First-principles data

Calculations on Zn4VTi in P4/mmm with r2SCAN yield an a-axis length of 2.746 Å, a cell length c of 11.18 Å, a crystal density of 7.097 g/cm³ and a mean NN distance of 2.665 Å.